First-principles data

A (10-10) slab of Rb2NaRhCl6 (P-3m1, No. 164) (6.0-Å-thick slab) was studied in mBEEF, where its computed band gap equals 2.54 eV.

Ca3Ta3WN7Cl (Cm, No. 8) (close dopant pair) was studied in HSE06 (remark: doubtful: it includes the strain energy of another functional's geometry), where its interaction energy of the pair (negative for attraction) equals -3.828 eV.

Sn incorporated on the In sublattice in Sr2Pt4Zn3In (P-4m2, No. 115) (site fraction 1/4) was studied in PBEsol, where its density of states within about 0.4 eV of the Fermi level equals 0.356 states/eV per atom.

Within mBEEF, LaPt3Sb (I4mm, No. 107) (remark: doubtful: it includes the strain energy of another functional's geometry) is found to have an energy of formation of -0.93 eV/atom.